* SiPS [Pnna]: HSE06+D3 theoretical VBM–CBM gap 2.68 eV
* RbAcMo2O8 [I-4]: r2SCAN meta-GGA magnetic moment per atom 0.00 μB/atom
* cesium actinium telluride CsAcTe2 [Fm-3m], (331) surface plane: r²SCAN+rVV10 E_surf 0.36 J m⁻²
* scandium copper germanide ScCuGe2 [P4/nmm]: r2SCAN meta-GGA ρ 6.35 g/cm3, signed distance to the hull of all other phases (positive above) 92 meV/atom, atomisation energy per atom 4.36 eV/atom, electronic DOS g(E_F) 0.40 per eV per atom
* sodium magnesium hydride Na3MgH5 [P4/mbm]: r2SCAN meta-GGA ρ 1.43 g/cm3, signed distance to the hull of all other phases (positive above) 14 meV/atom, atomisation energy per atom 2.13 eV/atom
* BiPtTe [P213], (100) surface: r2SCAN meta-GGA E_surf 0.42 J m⁻²
* Si: the Si(001) surface with 1 C and 2 H added, and 2 Si removed, structure 9b166e: r2SCAN meta-GGA net change in energy since the start -0.74 eV
* H3C–Si–O–Si–F dimers at −2% strain: VASP (PBE, half hole) shift in 2p binding energy of the Si atom on the right 1.92 eV
* Rh(111)-supported Cu3Rh overlayer (strain −1%): RPBE with the computational hydrogen electrode ORR overpotential η_ORR 1.25 V, η_HER 0.24 V
* AlY[Ir(CN)6]2 framework: our DFT code (rVV10) volumetric elastic modulus 25.2 GPa, BE of H2O 59.8 kJ mol⁻¹, ρ 2.42 g/cm3
* threefold-coordinated oxygen vacancy adjacent to Sn in HfO2 at Δμ(O) = −3 eV: VASP (HSE06 single points, Freysoldt) trap depth E_t for the first electron 2.33 eV, first-electron relaxation energy 1.72 eV, U_eff -0.581 eV, BE 0.390 eV
* cesium copper oxide CsCu3O2 [P21/m], (001) surface plane: r²SCAN+rVV10 ionization potential 1.92 eV